Crystal; Symmetry; Case; Functional; Remark; Result
Ti3Ru; P4/mmm; Mg substituting for Ti (14-fold site), 1 in 24; r2SCAN; -; substitution energy 0.64 eV
Sr5Cu3; Fmmm, orthorhombic; neutral copper monovacancy (V(Cu)) (9-fold site), 32-atom simulation cell, Cu-rich chemical potentials; vdW-DF; doubtful: it includes the strain energy of another functional's geometry; energy of formation 0.93 eV